DFT results

formula	symmetry	functional	inelastic lifetime τ of 2 eV electrons in the G0W0 approximation [fs]	G0W0 electron inelastic mean free path at 2 eV [nm]	G0W0 electron inelastic mean free path at 5 eV [nm]	τ_h at 2 eV (G₀W₀) [fs]	G0W0 hole inelastic mean free path at 2 eV [nm]
cubic TaZr3C4	No. 221	G₀W₀@r2SCAN	10.4	7.8	1.2	16.5	12.0